According to GGA-PBEsol, LiCrGe₂O₆ [P2₁/c] (remark: in its own antiferromagnetic order) has a magnetization M of 0.0 Bohr magnetons per atom.